DFT results

Q: What does HISS give for Ti3TaMn4 (C2/m) (remark: doubtful: it includes the strain energy of another functional's geometry)?
A: The ΔE vs. Pmmm order is -3.180 meV atom⁻¹.

Task: estimate the r2SCAN+rVV10 result for VZnHgGa (No. 139) (remark: doubtful: it includes the strain energy of another functional's geometry).
Answer: ΔE vs. Pmmm order 3.331 meV atom⁻¹

Q: What does optPBE-vdW give for LaYMnRh2 (No. 59) (remark: doubtful: it includes the strain energy of another functional's geometry)?
A: The ΔE vs. Pmmm order is -5.360 meV atom⁻¹.

Task: estimate the HSE result for PbCdSn2TeSe3 (No. 5) (remark: doubtful: it includes the strain energy of another functional's geometry).
Answer: ΔE vs. Pmmm order -1.859 meV atom⁻¹

Q: What does r²SCAN give for Cs4AuH3 (No. 69) (ordered Fmmm structure)?
A: The ΔE vs. Pmmm order is 0.049 meV atom⁻¹.

Q: What does HSE give for Y2ScInN4 (No. 25)?
A: The ΔE vs. Pmmm order is -21.62 meV atom⁻¹.

Q: What does optPBE-vdW give for Hf3NbN4 (No. 15) (remark: doubtful: it includes the strain energy of another functional's geometry)?
A: The ΔE vs. Pmmm order is -10.56 meV atom⁻¹.

Task: estimate the WC result for MgSnS2 (Pmm2) (remark: doubtful: it includes the strain energy of another functional's geometry).
Answer: ΔE vs. Pmmm order 7.460 meV atom⁻¹

Q: What does r²SCAN give for MgCd3S3Se (No. 42)?
A: The ΔE vs. Pmmm order is -2.821 meV atom⁻¹.

Task: estimate the r2SCAN-L result for MgCdB4 (Pmma) (remark: doubtful: it includes the strain energy of another functional's geometry).
Answer: ΔE vs. Pmmm order 4.772 meV atom⁻¹

Q: What does r²SCAN give for Ni2MnFe (No. 25) (remark: doubtful: it includes the strain energy of another functional's geometry)?
A: The ΔE vs. Pmmm order is 39.97 meV atom⁻¹.

Q: What does r2SCAN+SOC give for VPdPt (No. 59) (remark: doubtful: it includes the strain energy of another functional's geometry)?
A: The ΔE vs. Pmmm order is 1.373 meV atom⁻¹.

Q: What does rVV10 give for Cr2Ru5Rh5 (No. 115) (remark: doubtful: it includes the strain energy of another functional's geometry)?
A: The ΔE vs. Pmmm order is -1.024 meV atom⁻¹.

Q: What does HSE give for W2NiPt (No. 139) (remark: doubtful: it includes the strain energy of another functional's geometry)?
A: The ΔE vs. Pmmm order is 27.84 meV atom⁻¹.

Q: What does SevenNet-0 (machine-learned potential) give for TaTiCo2 (Pmmm) (P4/mmm order)?
A: The ΔE vs. Pmmm order is 8.816 meV atom⁻¹.

Task: estimate the OFR2 result for ordered Ta2.5Nb2.5Mn (No. 25) (ordered, space group Pmm2, 41% unlike pairs) (remark: doubtful: it includes the strain energy of another functional's geometry).
Answer: ΔE vs. Pmmm order -2.654 meV atom⁻¹

Q: What does SCAN+rVV10 give for Mn3NiAl4 (No. 12) (remark: doubtful: it includes the strain energy of another functional's geometry)?
A: The ΔE vs. Pmmm order is -4.435 meV atom⁻¹.

Task: estimate the SCAN+rVV10 result for Ba2AgAuIn (No. 59) (remark: doubtful: it includes the strain energy of another functional's geometry).
Answer: ΔE vs. Pmmm order -5.954 meV atom⁻¹

Task: estimate the GGA-PBEsol result for Pb4SSeTe2 (No. 69).
Answer: ΔE vs. Pmmm order -33.35 meV atom⁻¹

Q: What does HSE give for HfZr2TiN4 (No. 69) (remark: doubtful: it includes the strain energy of another functional's geometry)?
A: The ΔE vs. Pmmm order is -8.011 meV atom⁻¹.

Task: estimate the HSE result for LaCoInGaBi (No. 2) (ordered P-1 structure) (remark: doubtful: it includes the strain energy of another functional's geometry).
Answer: ΔE vs. Pmmm order 89.09 meV atom⁻¹